DFT results

Formula  Space group  Case  Theory  Remark  Result
Al2 In1 P3  R3  neutral phosphorus vacancy defect (site 4 of 4), 48-atom simulation cell  PBEsol  -  net μ_spin per cell 1 μB; max. atomic spin moment ms 0.067 μB
Mg2 N2 Zn1  C2/m  neutral copper in an interstitial position, 40-atom simulation cell  r²SCAN  -  largest displacement of a host atom 0.177 Å
As1 Bi1 S3  Pnma  -  PBEsol  -  elastic-constant Debye temperature TD 183.2 K
Mg2InGa  P4/mmm  -  GAM  -  near-Fermi-level density of states (DOS, window half-width ≈ 0.4 eV) 0.380 states/eV per atom
Ga1 Hf4 Si3 Ta4  P2  -  HSE06  -  volume 17.4 Å^3/atom
(010)-oriented Be1 Hg4 Te5 surface  Cm  t_film = 4.5 Å  HSE06  -  electron affinity χ 3.34 eV
fluorite protactinium dioxide  -  -  HSE06  doubtful: it includes the strain energy of another functional's geometry  heat of formation -3.62 eV per atom
Ag2Cr2O7  C2/m  V substituting for Cr, 1 in 6  r²SCAN  -  max. atomic spin moment ms 0.157 μB